DFT results

Compound & Symmetry & Functional & Remark & ΔE$_{mix}$ vs. I$\bar{4}$ AgCuCdSnSe$_4$ and I$\bar{4}$ AgCuCdSnS$_4$ [meV atom⁻¹] \\
\hline
triclinic SnCdCuAgSeS$_3$ & P1 & sX-LDA & doubtful: it includes the strain energy of another functional's geometry & 2.130 \\